Crystal, Space group, Method, ΔE_f [eV atom⁻¹]
BaSr4N2Se2, No. 12, DFT-PBEsol, -1.19